First-principles data

W_i in wurtzite GaN (P63mc) (charge +1, spin 1/2, about Cs symmetry, nucleus: Ga with 4 N at 1.88 to 1.96 Å, 3.51 Å from the atom with the most spin) was studied in HSE (remark: the isotropic part lacks core polarization), where its A_iso(⁶⁹Ga) equals 56.1 MHz and its b(⁶⁹Ga) (axial hf term, A∥ = a + 2b) equals 2.74 MHz.

the reaction Zn(C2H5)2* → Zn(C2H5)* + C2H5* on Ir(111) precovered with 2.5 Me-amd per nm² (1.61 nm² cell, Me-amd: N,N'-dimethylacetamidinate) was studied in rev-vdW-DF2 (remark: this method missed its lab check on clean surfaces' barriers; an adsorbed state may be short-lived; the saddle is mainly another motion than the bond's breaking), where its intrinsic activation energy of the surface step, from the adsorbed reactant equals 0.05 eV.

Within HSE, Ru_Zn in Zn7MgSe8 (F-43m) (an ordered alloy, on the 4b site with 4 Se neighbours at a mean 2.47 Å) is found to have a ZPL (h⁺ capture at q = -1) of 1.88 eV, a dFC (hole capture, initial charge state -1) of 0.18 eV, an average phonon energy for hole capture in charge state -1 of 25 meV, a lower bound to the Huang-Rhys S factor for hole capture at a centre in charge state -1 of 7.4, a classical barrier for nonradiative hole capture in charge state -1 of 3.99 eV and a PL peak position for radiative hole capture by the -1 charge state of 1.70 eV.

Within r2SCAN-D4//ωB97X-D3(BJ), the gas-phase ligand-exchange reaction Ti(CH3)2F2 + Al(CH3)3 → Ti(CH3)3F + Al(CH3)2F (remark: not checked against measurements) is found to have an enthalpy change from reactants to products at 298 K of 24.6 kJ mol⁻¹.

Within HSE, near-interfacial Zn_i defect in an a-HfO2/a-InGaZn4O7 stack (1.0 Å into the amorphous InGaZn4O7 from interface 2, bonded to 4 O at charge +2) (remark: one site in one model; shallow levels aren't counted; includes a wider rearrangement of the stack; the defect moves or rebonds away from this site) is found to have a stable defect charge from VBM to CBM of amorphous InGaZn4O7 of 2 e.

The Sc_Hf-V_O complex in ZrHfO4 (Pc) (polar orthorhombic phase, Hf and Zr in alternate (001) planes, charge +2, spin 1/2, on the O site with 2 Hf and 1 Zr at a mean 2.11 Å, about C1 symmetry, nucleus: Hf with 7 O at 2.06 to 2.26 Å, 3.16 Å from the atom with the most spin) was studied in DD-PBE0 on HSE06 geometries (remark: the isotropic part lacks core polarization), where its A_iso(¹⁷⁷Hf) equals -1.46 MHz and its axial part (A∥ − A_iso)/2 of the ¹⁷⁷Hf hyperfine tensor equals 0.26 MHz.

the reaction Si2H6* → SiH3SiH2* + H* on Si-terminated tetragonal MoSi2(112) precovered with 9.7 CO per nm² (1.24 nm² cell) was studied in harmonic transition-state theory on rev-vdW-DF2 (remark: this method missed its lab check on clean surfaces' barriers; the layer has a lower arrangement that the search missed; the surface itself rearranges; the layer rearranges into a higher form than its reference, and a lower one may exist; may include a further rebuilding of the surface; a lower path may have been missed; any barrier to entering the layer is left out), where its log10 of the reactive sticking probability at 300 °C, assuming no blocking by the layer equals -21.5.

An In atom (with a share of the trapped electrons; neighbours O at 2.13, 2.21, 2.28 and 2.31 Å; nearest metal Ga at 2.60 Å; 1.92 Å from the defect) at an O vacancy with one H 3.2 Å away (charge -1; as H on metal; the missing O was bonded to 2 In, 1 Ga and 1 Zn; the metals nearest to the vacant site are Ga at 1.5 Å, In at 1.9 Å, In at 2.1 Å, Ga at 3.7 Å and In at 3.8 Å) in amorphous In-Ga-Zn-O (In:Ga:Zn = 4:1:1) was studied in r²SCAN (remark: a learned potential made the glass; it may ionize in a larger cell; metals trap two of the electrons, and in HSE06 such forms are almost never as stable as charge +1; includes a lasting rearrangement of the glass), where its defect-induced increase in the s-electron population of the atom's sphere equals 0.13.

The N_O-V_Ga complex in β-Ga2O3 (on the Ga site with 4 O neighbours at a mean 1.84 Å and the O site with 3 Ga neighbours at a mean 1.87 Å, net spin 1 μB at charge -1 and 0 μB at charge -2, in a metastable form at charge -1) was studied in DD-r2SCAN (remark: one charge is never the lowest (negative U)), where its ΔQ (-1/-2) equals 3.61 amu^½ Å and its maximum displacement of any atom between the q = -1 and q = -2 geometries equals 0.27 angstrom.

Within transition-state theory on r2SCAN+rVV10, a single Al atom adsorbed on Ta(110) at a biaxial strain of −1.5% (remark: not checked against measurements) is found to have a hopping rate per path in the easiest direction at 25 °C of 3e+07 s⁻¹, a hopping rate per path in the easiest direction at 100 °C of 3.3e+08 s⁻¹, a hopping rate per path in the easiest direction at 250 °C of 5.2e+09 s⁻¹ and a hopping rate per path in the easiest direction at 400 °C of 2.4e+10 s⁻¹.

the first transition state in the aqueous oxidation of the Ge-Si bond of Ge(OH)3-SiH3 (a cluster model of SiGe) by H2SO5 (3 further explicit waters, etchant at 1 mol/L, its parts already together, multistep oxidation; at this point: Si-O forms, Ge-Si breaks and 2 H transfers) was studied in B3LYP-D4/C-PCM, where its d(Ge–Si) for the bond to the leaving group equals 2.453 angstrom and its magnitude of the imaginary wavenumber equals 167 cm-1.

Within rev-vdW-DF2, an interstitial F atom beneath the W(110) surface (the most weakly bound atom of an adsorbed layer of 10.5 F atoms/nm² (6 per cell), with the others left on the surface, most stable site up to 2.15 Å deep) is found to have a Δz of F from the topmost clean-surface atoms (positive outward) of -0.67 angstrom, a nearest-neighbor F–W distance of 2.02 angstrom, a distance of the fluorine atom from the nearest neighboring fluorine atom of 2.37 angstrom, a distance from F to its nearest F neighbor in the adlayer of 2.37 angstrom and a Bader charge of the fluorine atom of -0.81 e.